First-principles data

crystal; symmetry; system; method; remark; result
RuSi; Pm-3m, cubic; free-standing [100] nanowire (d = 0.93 nm), 16-atom Ru₈Si₈ repeat unit; PBEsol on rescaled r²SCAN geometries; "functionals differ widely on its moments; its moments gain little, and may vanish with more k-points"; largest atomic moment, m_max 0.00 μB
AlN; P6₃mc, hexagonal; (01-12) face, wurtzite, 18.3 Å thick slab, stepped cleavage in a 6.21 × 7.96 Å surface cell with a 67° cell angle, N atom 1.38 Å beneath the topmost atom of one of the two surfaces; r²SCAN; may depend on the slab's thickness; "Bader effective charge Q -2.40 e; shortest N-Al interatomic distance 1.903 angstrom"
amorphous InGaZnO₄ with one O atom replaced by N; -; O position, pre-defect bond distances (Å): 1.86 (Ga), 2.17 (In), 2.18 (Zn), 2.19 (Zn), E_C − E_F = 0, ref. ½N₂ and ½O₂; HSE06; "a learned potential made the glass; not checked against measurements, and a related check on crystals missed; one site in one model"; "defect formation energy, q = +1 4.85 eV; defect formation energy, q = -1 3.77 eV"
the gas-phase reaction LuMe3 → LuMe2 + Me; -; -; a collision-limit estimate on ωB97M(2)//PBE0-D3(BJ); not checked against measurements; "upper bound on log10(k∞/s⁻¹) at 200 °C -12.3; upper bound on log10(k∞/s⁻¹) at 300 °C -7.1; upper bound on log10(k∞/s⁻¹) at 400 °C -3.4"
As₂Se₃; C2/m, monoclinic; copper-for-arsenic substitution (CuAs), Wyckoff position 4i, 6-fold coordinated by Se at 2.68 Å on average, chemical potentials chosen to minimize the formation energy, μ_Cu = -0.33 eV and μ_As = -0.22 eV referenced to the elements; r²SCAN+rVV10 with HSE06 band edges; not checked against measurements; "defect formation energy at the valence band maximum (q = +2) 0.46 eV; defect formation energy at the valence band maximum (q = 0) 0.79 eV; defect formation energy at the valence band maximum (q = -1) 1.01 eV; defect formation energy at the valence band maximum (q = -2) 1.61 eV; midgap formation energy 0.48 eV"
the reaction TiCpCl3* + H* → TiCpCl2* + HCl* on Al-terminated γ-TiAl(110); -; -; harmonic transition-state theory on optB88-vdW//rev-vdW-DF2; "the same calculation in rev-vdW-DF2 missed its lab check on barriers; probably too high; only an estimate, as no saddle converged"; "log10 k_fwd (s⁻¹ per site, unit coverages) at 200 °C 3.4; log10 k_fwd (s⁻¹ per site, unit coverages) at 300 °C 5.3; log10 k_fwd (s⁻¹ per site, unit coverages) at 400 °C 6.6; log10 of the backward rate constant in site⁻¹ s⁻¹ at 300 °C and unit coverages 13.1"
the reaction SiH2Cl2* → SiHCl2* + H* on Si-terminated TaSi2(10-12); -; -; harmonic transition-state theory on optB88-vdW//rev-vdW-DF2; the same calculation in rev-vdW-DF2 missed its lab check on barriers; "log10 k_fwd (s⁻¹) at 200 °C 12.9; log10 k_fwd (s⁻¹) at 300 °C 13.0; log10 k_fwd (s⁻¹) at 400 °C 13.0; log10 of the backward rate constant in site⁻¹ s⁻¹ at 300 °C and unit coverages 9.0; log10 of the reaction probability per incident gas molecule at 300 °C 0.0"
bare GaSb(110); -; -; HSE06 ΔSCF on r²SCAN+rVV10 geometries; "the substrate's Sb line converged slowly; its calibration, in a metal, may not carry over"; interior Sb 3d5/2 XPS peak position (ca. 5 Å deep) on a vacuum-referenced binding-energy scale calibrated with one measured line 532.44 eV
4H-SiC; P63mc; B on C's site next to B on C's site, 4H polytype, charge -1, spin 1/2, on the quasi-cubic site of C and the quasi-cubic site of C, about Cs symmetry, nucleus: Si with 3 C at 1.89 to 1.90 Å and 1 B at 1.92 Å, 1.92 Å from the atom with the most spin, mean of 2 alike; DD-PBE0 on HSE06 geometries; -; atomic spin population (Voronoi partitioning) 0.003 electrons
isolated neutral O–Ga atom pair; -; spin-polarized (unrestricted), lowest state found; scalar-relativistic r²SCAN; -; "mean-square total spin ⟨S²⟩ at a distance of 0.9 Å 0.75; mean-square total spin ⟨S²⟩ at a distance of 1 Å 0.75; mean-square total spin ⟨S²⟩ at a distance of 1.1 Å 0.75; mean-square total spin ⟨S²⟩ at a distance of 1.2 Å 0.75; mean-square total spin ⟨S²⟩ at a distance of 1.3 Å 0.75; mean-square total spin ⟨S²⟩ at a distance of 1.4 Å 0.76"
Hf; P63/mmc; Hf migration by the vacancy mechanism, self-diffusion; r²SCAN; -; "ΔV_rel (ground state) -8.2 Å3; relaxation volume at the saddle point -9.7 Å3"
gaseous Pd(CO)2; -; name: dicarbonylpalladium; ωB97M-V without VV10//ωB97X-D3(BJ); not checked against measurements; mean electronic polarisability at zero frequency 9.85 Å3